Within HSE06 hybrid DFT, ordered Sr3.5Ca0.5Ti3IrO12 in P2, monoclinic is found to have a crystallographic density Dx of 6.02 g cm⁻³ and a ΔE vs. competing phases of 11 meV atom⁻¹.
Ba2GeTe4 in P21/m, monoclinic was studied in r2SCAN+rVV10, where its crystallographic density Dx equals 5.37 g cm⁻³, its ΔE vs. competing phases equals 33 meV atom⁻¹ and its cohesive energy of the solid equals 3.87 eV atom⁻¹.
Pt15HgSi24 in P3m1, trigonal was studied in r2SCAN meta-GGA, where its crystallographic density Dx equals 9.76 g cm⁻³, its ΔE vs. competing phases equals 73 meV atom⁻¹, its cohesive energy of the solid equals 5.39 eV atom⁻¹ and its density of states at the Fermi level equals 0.26 per eV per atom.
Within r2SCAN meta-GGA, NiSn7Ge16O48 in C2, monoclinic is found to have a crystallographic density Dx of 4.98 g cm⁻³, a ΔE vs. competing phases of 99 meV atom⁻¹ and a cohesive energy of the solid of 4.83 eV atom⁻¹.
Within DFT-LDA, TiTaSb in I4/mmm, tetragonal is found to have a crystallographic density Dx of 10.50 g cm⁻³, a ΔE vs. competing phases of 26 meV atom⁻¹ and a density of states at the Fermi level of 0.59 per eV per atom.
RbGd2Se6 in Immm, orthorhombic was studied in r2SCAN meta-GGA, where its crystallographic density Dx equals 5.43 g cm⁻³, its ΔE vs. competing phases equals 62 meV atom⁻¹, its cohesive energy of the solid equals 4.10 eV atom⁻¹ and its density of states at the Fermi level equals 0.49 per eV per atom.
FeIn24Si11S36 in P1, triclinic was studied in r2SCAN+rVV10, where its crystallographic density Dx equals 3.95 g cm⁻³, its ΔE vs. competing phases equals 112 meV atom⁻¹ and its cohesive energy of the solid equals 3.78 eV atom⁻¹.
PbY16Zn7S32 in P-43m, cubic was studied in r2SCANh, where its crystallographic density Dx equals 3.83 g cm⁻³ and its ΔE vs. competing phases equals 59 meV atom⁻¹.